Q: What does DFT-r2SCAN give for tetragonal W4VNb5(110) [No. 123] (9.0 Å slab)?
A: The mean distance to the nearest neighbour is 2.685 Å, the distance between the film's outermost nuclei is 6.814 Å and the shortest distance between two atoms is 2.561 Å.

Q: What does DFT-r2SCAN give for hexagonal Al6IrSi2(10-10) [No. 189] (11.5 Å slab)?
A: The mean distance to the nearest neighbour is 2.496 Å, the distance between the film's outermost nuclei is 9.812 Å and the shortest distance between two atoms is 2.426 Å.

Task: estimate the DFT-r2SCAN result for orthorhombic Cu2GeS3(100) [No. 44] (7.5 Å slab).
Answer: mean distance to the nearest neighbour 2.212 Å, distance between the film's outermost nuclei 6.138 Å and shortest distance between two atoms 2.168 Å

Q: What does DFT-r2SCAN give for tetragonal Nb2TaGe2(101) [No. 127] (9.4 Å slab)?
A: The mean distance to the nearest neighbour is 2.580 Å, the distance between the film's outermost nuclei is 8.870 Å and the shortest distance between two atoms is 2.492 Å.

Task: estimate the rev-vdW-DF2 result for a sheet of FeCoPBr [Pmm2] (1 layer).
Answer: mean distance to the nearest neighbour 2.201 Å, height between the outermost atoms 2.681 Å, lattice constant a 3.566 Å and lattice constant b 3.704 Å

Task: estimate the DFT-r2SCAN result for orthorhombic Mo6Nb5Ta(001) [No. 71] (20.3 Å slab).
Answer: mean distance to the nearest neighbour 2.760 Å, distance between the film's outermost nuclei 18.12 Å and shortest distance between two atoms 2.723 Å

Task: estimate the DFT-r2SCAN result for monoclinic W5V2(001) [No. 12] (20.6 Å slab).
Answer: mean distance to the nearest neighbour 2.642 Å, distance between the film's outermost nuclei 19.39 Å and shortest distance between two atoms 2.510 Å

Task: estimate the DFT-r2SCAN result for monoclinic Au2Ni4Si7(001) [No. 12] (7.5 Å slab).
Answer: mean distance to the nearest neighbour 2.305 Å, distance between the film's outermost nuclei 6.086 Å and shortest distance between two atoms 2.227 Å